Computed values

According to PET-MAD-S 1.6 (machine-learned potential), PdTaF6 (#12) (remark: doubtful: it includes the strain energy of another functional's geometry) has an energy of formation of -2.7 eV/atom.
At the PBEsol level, Sc6IrAg5 (Cmmm) shows an energy of formation of -0.4 eV/atom.
At the r2SCAN level, Ti6PdSb (#200) shows an energy of formation of -0.4 eV/atom.
At the TM level, a freestanding sheet of TiSn4S8Se2 (#12) (1L) (remark: doubtful: it includes the strain energy of another functional's geometry) shows an energy of formation of -0.6 eV/atom.
According to r2SCAN, Zn2CdHgSe4 (#121) has an energy of formation of -0.7 eV/atom.
According to LDA, Pt4Ag (#12) (remark: doubtful: it includes the strain energy of another functional's geometry) has an energy of formation of 0.0 eV/atom.
According to SevenNet-0+D3(BJ) (machine-learned potential), SrCa2In4O9 (#155) has an energy of formation of -2.1 eV/atom.
According to PET-OMat-S (machine-learned potential), LaYCoIn (#36) has an energy of formation of -0.3 eV/atom.
According to rev-vdW-DF2, AuBi2F12 (#2) has an energy of formation of -1.7 eV/atom.
According to mBEEF, Zr4TeSe3 (#25) has an energy of formation of -1.2 eV/atom.
According to BEEF-vdW, Ge4Si9C (#8) (remark: doubtful: it includes the strain energy of another functional's geometry) has an energy of formation of 0.1 eV/atom.
At the MACE-MPA-0 (machine-learned potential) level, TiNb2Ga2 (#127) shows an energy of formation of -0.4 eV/atom.
According to r2SCAN, CaRuGa2 (#166) has an energy of formation of -0.4 eV/atom.
According to r2SCAN, MgZnPbMnO6 (#146) (remark: doubtful: it includes the strain energy of another functional's geometry) has an energy of formation of -1.8 eV/atom.
According to LDA, Ag2Al2STe3 (C2) has an energy of formation of -0.4 eV/atom.
According to PBEsol, SrAu3Sn2 (C2/m) has an energy of formation of -0.5 eV/atom.
At the LDA level, a freestanding sheet of MoVS3Se (#6) (1L) (remark: doubtful: it includes the strain energy of another functional's geometry) shows an energy of formation of -0.9 eV/atom.
According to PET-OMat-S (machine-learned potential), Pt5Zn4Ga (#123) has an energy of formation of -0.6 eV/atom.
At the r2SCAN+rVV10 level, Hf2Ta3V2C7 (#160) (remark: doubtful: it includes the strain energy of another functional's geometry) shows an energy of formation of -0.8 eV/atom.
According to PBEsol, Sr2SnRuO6 (#12) has an energy of formation of -2.0 eV/atom.
At the PBEsol level, Sc5Sb4S (#71) shows an energy of formation of -1.1 eV/atom.
At the SevenNet-0 (machine-learned potential) level, GeSiO4 (#7) shows an energy of formation of -2.2 eV/atom.
According to PBEsol, SrAs2Se2S2 (#1) has an energy of formation of -0.6 eV/atom.
According to PBEsol, YMn2Ge2 (#139) has an energy of formation of -0.5 eV/atom.
According to BEEF-vdW, Cu6Zn (R-3) (remark: doubtful: it includes the strain energy of another functional's geometry) has an energy of formation of 0.0 eV/atom.
According to SG4, BeOsSi (I4mm) has an energy of formation of -0.6 eV/atom.
At the r2SCAN level, Fe3CoPtNi3 (#69) (remark: doubtful: it includes the strain energy of another functional's geometry) shows an energy of formation of -0.1 eV/atom.
At the PET-OMat-S (machine-learned potential) level, AgAuCu4I4Br4 (#44) shows an energy of formation of -0.3 eV/atom.
At the HSE06 level, Ag5Sn (C2/m) (remark: doubtful: it includes the strain energy of another functional's geometry) shows an energy of formation of 0.0 eV/atom.
According to PET-OMat-S (machine-learned potential), Bi2AsS2 (#12) has an energy of formation of -0.2 eV/atom.
According to HSE06, orthorhombic FeSi2 has an energy of formation of -0.1 eV/atom. Experimentally, it has a formation enthalpy of -81.9 kJ/mol.
At the PBEsol level, Hf3ZrTi2Ge3 (Amm2) shows an energy of formation of -0.7 eV/atom.